First-principles data

MnGe4S5 (space group I4), spins alternating (001) planes by DFT (PBEsol) → highest spin moment of any atom 4.201 μB
Ti5In2 (space group C2/m) by r2SCAN meta-GGA → lattice constant a 9.835 Å, b-axis lattice constant 3.902 Å, c-axis length 6.681 Å, theoretical density 6.110 g/cc, nearest-neighbor distance averaged over all atoms 2.844 Å, β (conventional cell) 96.13 °
VSn2S6 (space group C2/m) by r2SCAN meta-GGA (remark: doubtful: it includes the strain energy of another functional's geometry) → formation enthalpy -0.6 eV atom⁻¹
Ti3Sn (space group Cmcm), at 4 GPa by r2SCAN meta-GGA → density of electronic states g(E) within roughly 0.2 eV on either side of the Fermi level 0.846 states/eV per atom
Al7P4As3 (space group R3m) by vdW-DF-C09 → effective mass of electrons 0.34 m_e
In3PAs2 (space group Imm2) by r2SCAN meta-GGA → formation enthalpy -0.4 eV atom⁻¹
Rb2Pb3Te5 (space group C2/m) by r2SCAN meta-GGA → bulk modulus 17 GPa
RbGaBiH (space group P3m1) by SG4 (remark: without LO-TO splitting) → ω_max(Γ) 1529 cm⁻¹
Fe6Co2PdNi (space group P4mm) by HSE06 hybrid DFT → average volume per atom 12 Å³ per atom
TiAlO3 (space group R-3), +0.5% biaxial strain in the (0001) plane by mBEEF → magnetization M 0.2 μB per atom
Sr2RuCuZn6 (space group C2/m) by DFT (PBEsol) → average volume per atom 20 Å³ per atom
CsLuCl2Br2 (space group R3m), at 1 GPa by rev-vdW-DF2 (remark: doubtful) → effective mass of electrons 1.76 m_e
Sc4O (space group Cmce) by MACE-MPA-0 (machine-learned potential) → average volume per atom 19 Å³ per atom
C8H8ClNO6 (space group P-1) by DFT-LDA → effective mass of electrons 3.57 m_e
Ga4AlP2As3 (space group Imm2), +2.4% biaxial strain in the (010) plane by vdW-DF3-opt1 → directional harmonic mean hole mass ⟨1/m_h*⟩⁻¹ 0.114 m_e
Sr4As2ClBr (space group Imma) by PET-MAD-S 1.6+D3(BJ) (machine-learned potential) → average volume per atom 31 Å³ per atom
MnAl (space group Pm-3m), +2.4% biaxial strain in the (001) plane by MS1 → average volume per atom 13 Å³ per atom
LaAu2Hg2 (space group I4/mmm) by AM05 → formation enthalpy -0.6 eV atom⁻¹
PdCo6Au2In3 (space group P3m1) by TASK → density of electronic states g(E) within roughly 0.4 eV on either side of the Fermi level 0.669 states/eV per atom, spin polarization around the Fermi energy -65.26 %, highest spin moment of any atom 2.160 μB
Rb3RhH6 (space group Fm-3m), at 1.5 GPa by HSE06 hybrid DFT → theoretical electronic band gap 4.7 eV
Cr6AgSe8 (space group R-3) by DFT (PBEsol) → formation enthalpy -0.4 eV atom⁻¹
Sn2Ge5Te7 (space group R-3m), +2% uniaxial strain along [0001] by r2SCAN meta-GGA → strain energy 2.130 meV per atom, σ_uniaxial (tensile > 0) 1.194 GPa
GaFeTa2O8 (space group Cm) by MACE-MPA-0 (machine-learned potential) → bulk modulus 165 GPa
Mn3CoNi12 (space group P4/mmm) by SevenNet-0 (machine-learned potential) → G_H 60.77 GPa, polycrystalline Young's modulus (Hill) 163.7 GPa, elastic stiffness coefficient c11 240.0 GPa, elastic stiffness coefficient c12 150.0 GPa, elastic stiffness coefficient c13 150.2 GPa, elastic stiffness coefficient c33 227.8 GPa